First-principles data

crystal, system, functional, remark, result
β-Si3N4(0001) with 6.0 NH2 and 6.0 NH per nm², "reaction N-WF3(NH2)2* + NH3 → N-WF2(NH2)3* + HF (co-reactant's ligand exchange; following N-H* + WF6 → N-WF5* + HF and then N-WF5* + NH3 → N-WF4(NH2)* + HF and then N-WF4(NH2)* + NH3 → N-WF3(NH2)2* + HF; the grafted W is bonded to one N of the surface; one surface proton has also moved), 1.50 nm² cell", transition-state theory on r²SCAN+rVV10, this method missed its lab check on barriers; a higher saddle may lie on the way; the products lie above the transition state, log10 of the reaction rate per free site (s⁻¹) from the gas phase at 1 Torr and 100 °C -3.5; log10 of the reaction rate per free site (s⁻¹) from the gas phase at 1 Torr and 200 °C -2.1; log10 of the reaction rate per free site (s⁻¹) from the gas phase at 1 Torr and 300 °C -1.2; log10 of the reaction rate per free site (s⁻¹) from the gas phase at 1 Torr and 400 °C -0.5
α-quartz SiO2(10-10) at a vicinal silanol density of 7.6 nm⁻², "reaction O-H* + AlMe3 → O-AlMe2* + CH4 (first ligand exchange), 1.31 nm² cell", transition-state theory on rev-vdW-DF2//r²SCAN+rVV10, r2SCAN+rVV10 missed its lab check on barriers, "log10 of the reaction rate per free site in s⁻¹ from the gas at 1 Torr and 300 °C 4.5; log10 of the reaction rate per free site in s⁻¹ from the gas at 1 Torr and 400 °C 3.7; log10 of the surface reaction rate constant in s⁻¹, starting from the adsorbed state, at 100 °C 9.1; log10 of the surface reaction rate constant in s⁻¹, starting from the adsorbed state, at 200 °C 9.8; log10 of the surface reaction rate constant in s⁻¹, starting from the adsorbed state, at 300 °C 10.3; log10 of the surface reaction rate constant in s⁻¹, starting from the adsorbed state, at 400 °C 10.6"
6-fold site of α-AlF3(01-12), "ligand transfer F* + HBr → Br* + HF, which hands Br to a top Al atom (originally bonded to 6 F), 1.92 nm² cell", transition-state theory on r²SCAN+rVV10, this method missed its lab check on barriers; a higher saddle may lie on the way; a lower path may exist; the products lie above the transition state, "log10 of the reaction rate per free site (s⁻¹) from the gas at 1 Torr and 250 °C -1.2; log10 of the reaction rate per free site (s⁻¹) from the gas at 1 Torr and 350 °C -0.6; log10 of the surface reaction rate constant in s⁻¹ at 150 °C, from the adsorbed state -2.6; log10 of the surface reaction rate constant in s⁻¹ at 250 °C, from the adsorbed state 0.4; log10 of the surface reaction rate constant in s⁻¹ at 350 °C, from the adsorbed state 2.5"
"hydroxylated ZnO(10-10) (wurtzite) with 3.0 terminal OH, 3.0 bridging OH and 3.0 H2O per square nanometre", "reaction O-H* + GaMe3 → O-GaMe2* + CH4 (first ligand exchange), 1.34 nm² cell", transition-state theory on HSE06-D3(BJ)//r²SCAN+rVV10, r2SCAN+rVV10 missed its lab check on barriers, "log10 of the reaction rate per free site in s⁻¹ from the gas at 1 Torr and 100 °C 3.4; log10 of the reaction rate per free site in s⁻¹ from the gas at 1 Torr and 200 °C 2.7; log10 of the reaction rate per free site in s⁻¹ from the gas at 1 Torr and 300 °C 2.3; log10 of the reaction rate per free site in s⁻¹ from the gas at 1 Torr and 400 °C 2.0; log10 of the surface reaction rate constant in s⁻¹, starting from the adsorbed state, at 100 °C 3.9; log10 of the surface reaction rate constant in s⁻¹, starting from the adsorbed state, at 200 °C 5.8"
"InP(100)-(2×2), ending in P dimers with one H each", "etch step *PH + HCl(g) → Cl (on 2 In) + *PH-H (HCl splitting its H-Cl bond), 1.39 nm² cell", transition-state theory on r²SCAN+rVV10, not checked against measurements, "log10 of the reaction rate per free site (s⁻¹) from the gas at 1 Torr and 25 °C -0.1; log10 of the reaction rate per free site (s⁻¹) from the gas at 1 Torr and 250 °C 1.2; log10 of the reaction rate per free site (s⁻¹) from the gas at 1 Torr and 600 °C 2.1; log10 of the surface reaction rate constant in s⁻¹ at 25 °C, from the adsorbed state 2.8; log10 of the surface reaction rate constant in s⁻¹ at 250 °C, from the adsorbed state 6.9; log10 of the surface reaction rate constant in s⁻¹ at 600 °C, from the adsorbed state 9.1"
H-terminated Ge(110) (one H per surface Ge atom), "etch step (*Ge)(*GeH)2Ge• + CH3Cl(g) → (*Ge)(*GeH)2GeCl + CH3(g) (the dangling bond taking Cl from CH3Cl), 1.36 nm² cell", transition-state theory on HSE06-D3(BJ)//r²SCAN+rVV10, this method missed its lab check on barriers; semilocal DFT tends to lower or remove radicals' barriers, "log10 of the reaction rate per free site in s⁻¹ from the gas phase at 1 Torr and 25 °C -1.4; log10 of the reaction rate per free site in s⁻¹ from the gas phase at 1 Torr and 250 °C 0.8; log10 of the reaction rate per free site in s⁻¹ from the gas phase at 1 Torr and 600 °C 2.2; log10 k (k in s⁻¹, reaction from the adsorbed state, 25 °C) 4.1; log10 k (k in s⁻¹, reaction from the adsorbed state, 250 °C) 7.7; log10 k (k in s⁻¹, reaction from the adsorbed state, 600 °C) 9.7"
YF3(010) facet, "ligand transfer F* + TiCl4 → Cl* + TiFCl3, which hands Cl to a top Y atom (originally bonded to 8 F), 1.66 nm² cell", transition-state theory on r²SCAN+rVV10, this method missed its lab check on barriers; a higher saddle may lie on the way; a lower path may exist; the products lie above the transition state; the saddle may be that of another motion, "log10 of the reaction rate per free site (s⁻¹) from the gas at 1 Torr and 250 °C 4.2; log10 of the reaction rate per free site (s⁻¹) from the gas at 1 Torr and 350 °C 3.7; log10 of the surface reaction rate constant in s⁻¹ at 150 °C, from the adsorbed state 4.9; log10 of the surface reaction rate constant in s⁻¹ at 250 °C, from the adsorbed state 6.4; log10 of the surface reaction rate constant in s⁻¹ at 350 °C, from the adsorbed state 7.4"
"3C-SiC(001)-2×1, otherwise covered with H", "reaction C2H4(g) → C2H4* (addition to dangling bonds; one C atom bonds to the bare site) at a bare Si atom, a neighbouring Si bears H, 1.52 nm² cell", transition-state theory on HSE06-D3(BJ)//r²SCAN+rVV10, r2SCAN+rVV10 missed its lab check on barriers, log10 of the reaction rate per free site in s⁻¹ from the gas at 1 Torr and 1100 °C 3.4; log10 of the reaction rate per free site in s⁻¹ from the gas at 1 Torr and 1350 °C 3.5; log10 of the reaction rate per free site in s⁻¹ from the gas at 1 Torr and 1600 °C 3.5